[PBE0] rock-salt CaSe [Fm-3m]: C33 = 111 GPa, C44 = 29.0 GPa, C66 = 29.0 GPa
[MS2] B2 YMg [Pm-3m]: C33 = 63.1 GPa, C44 = 47.3 GPa, C66 = 47.3 GPa; vs lab value: C44 = 39 GPa